{"formula": "4-layer stack of BN in Ab Bc Ca Ac stacking", "case": "sites labeled bottom to top, uppercase for anions and lowercase for cations", "xc": "rev-vdW-DF2 with spin-orbit coupling", "remark": "not checked against measurements", "CBM weight on layer 1 from the bottom [%]": 4, "CBM weight on layer 2 from the bottom [%]": 20, "CBM weight on layer 3 from the bottom [%]": 48, "CBM weight on layer 4 from the bottom [%]": 28}
{"formula": "amorphous Si3N4 with 4.3 NH2 and 4.3 NH per nm²", "case": "reaction N-H* + HfCl4 → N-HfCl3* + HCl at a full inhibitor layer of 1,2-ethanedithiol (bound by ethanedithiol + NH2* → C2H5S2* + NH3; 3.4 per nm²), less one molecule per cell,, 1.16 nm² cell, gas at 10 Pa", "xc": "transition-state theory on rev-vdW-DF2//r²SCAN+rVV10", "remark": "not checked against measurements; a lower path may exist; an unconfirmed saddle; its edge-sharing tetrahedra may be unusually reactive; one patch of a glass that a learned potential made; other bonds change too; the reference layer relaxed to a lower form; the slab has a lower form; with estimated vibrations", "log₁₀ of the net reaction rate per surface site (s⁻¹) at 150 °C, side reactions ignored": -7.2, "log₁₀ of the net reaction rate per surface site (s⁻¹) at 250 °C, side reactions ignored": -6.2, "log₁₀ of the net reaction rate per surface site (s⁻¹) at 350 °C, side reactions ignored": -5.5}
{"formula": "Cl⁺ fragment ion production via e⁻ + HfClBr2 → HfBr2 + Cl⁺ + 2e⁻ in the gas phase", "xc": "PBE0-D3(BJ)//ωB97X-D3(BJ)", "remark": "not checked against measurements", "thermochemical threshold at 0 K [eV]": 18.20}
{"formula": "MoAl5", "sg": "R-3c", "case": "Al_i center, (Al-Al)_Al split interstitial, lowest-energy form found", "xc": "PBEsol + dilute-defect thermodynamics", "remark": "not checked against measurements", "effective defect formation energy E_f,eff from the local Arrhenius slope of concentration at 300 °C, stoichiometric compound [eV]": 4.49, "apparent defect formation energy at 300 °C, 0.2 at.% excess Al [eV]": 4.34, "apparent defect formation energy at 300 °C, 0.2 at.% excess Mo [eV]": 4.85}
{"formula": "MgO", "sg": "Fm-3m", "case": "P on O's site, charge +2, spin 1/2, about C2 symmetry", "xc": "DD-PBE0 on HSE06 geometries", "remark": "this charge is never the stable one", "N↑ − N↓ summed over all Mg atoms [electrons]": 0.14, "N↑ − N↓ summed over all O atoms [electrons]": 0.27, "N↑ − N↓ summed over all P atoms [electrons]": 0.59}
{"formula": "gaseous SiCl2(NCMe)", "case": "name: (acetonitrile)dichlorosilicon", "xc": "ωB97X-D3(BJ)", "Si–Cl interatomic distance (central atom to ligand) [Å]": 2.124, "Si–N distance [Å]": 2.056, "Cl–Si–Cl angle [degrees]": 100, "Cl–Si–N angle [degrees]": 90}
{"formula": "gas-phase dissociative electron attachment e⁻ + GeMe2(tBu) → GeMe(tBu) + CH3⁻", "xc": "PBE0-D3(BJ)//ωB97X-D3(BJ)", "remark": "not checked against measurements", "thermochemical threshold at 0 K [eV]": 2.26}
{"formula": "amorphous In-Ga-Zn oxide (In:Ga:Zn = 5:1:6)", "case": "Zn atom (bonded to 5 O; to 4 O without the defect; 3.67 Å from the defect) at an O vacancy (charge 0; the missing O was bonded to 4 In; nearest metals In at 1.5 Å, In at 2.1 Å, In at 2.2 Å, In at 2.6 Å and Zn at 3.7 Å)", "xc": "r2SCAN meta-GGA", "remark": "such values missed their lab check; a learned potential made the glass", "nuclear quadrupole coupling constant C_Q of ⁶⁷Zn [MHz]": -22.6, "quadrupole asymmetry parameter η": 0.72}
{"formula": "w-InN", "case": "Ce_In center, μ_i = μ_i(pure element) for every species", "xc": "r²SCAN with HSE06 band edges", "remark": "an unsure finite-size correction; not checked against measurements", "formation energy with the Fermi level at midgap [eV]": -3.90, "q minimizing the formation energy E_f(q) at E_F = E_g/2 above the VBM [e]": 1}
{"formula": "amorphous SiO2 surface bearing 4.1 OH groups per nm²", "case": "RuO4 adsorbed on a full inhibitor layer of 1,2,4-triazole (bound by triazole + OH* → C2H2N3* + H2O; 3.4 per nm²), cell footprint 1.45 nm²", "xc": "r²SCAN+rVV10", "remark": "one patch of a glass that a learned potential made; the slab has a lower form", "shortest Ru–N distance between the molecule and an inhibitor (Ru in the molecule, N in the inhibitor) [Å]": 3.00, "vertical distance of the precursor's Ru above the undisturbed layer's highest heavy atom [Å]": -0.6, "q_Bader of the adsorbed molecule [e]": -0.06}
{"formula": "subsurface interstitial O under the Si-terminated tetragonal MoSi2(112) surface", "case": "the most weakly bound atom of an adsorbed layer of 4.8 O atoms/nm² (4 per cell), with the others left on the surface, most stable site 2.15 to 4.3 Å deep", "xc": "r²SCAN+rVV10 on rescaled rev-vdW-DF2 geometries", "remark": "the same calculation in rev-vdW-DF2 missed its lab check on pure metals; a host atom moved far off its site", "relative energy vs. surface O [eV]": 3.90}
{"formula": "RhCl(PF3)2* fragmentation step giving RhCl(PF3)* + PF3* on a RhAl(110) slab with an Al/Rh mixed termination", "xc": "RPBE//rev-vdW-DF2", "remark": "this method puts whole depositions too far uphill", "surface reaction energy ΔE, each adsorbate in its own cell [eV]": -0.98}